Simulation summary

* wurtzite AlN, (Mg_Al–B_Al) defect complex, charge +1, spin 1, about Cs symmetry, nucleus: Al with 4 N at 1.87 to 1.92 Å, 1.92 Å from the atom with the most spin: PBEsol on HSE06 geometries ²⁷Al quadrupolar coupling constant 4.88 MHz, spin density integrated over the atom's Voronoi cell 0.003 electrons
* alpha-Al2O3 in R-3c, N on O's site next to interstitial Cu, charge +3, spin 3/2, about C1 symmetry, nucleus: Al with 5 O at 1.78 to 2.03 Å, 1 N at 1.99 Å and 1 Cu at 2.28 Å, 1.99 Å from the atom with the most spin: r2SCAN on HSE06 geometries ²⁷Al quadrupolar coupling constant -5.23 MHz, spin density integrated over the atom's Voronoi cell -0.004 electrons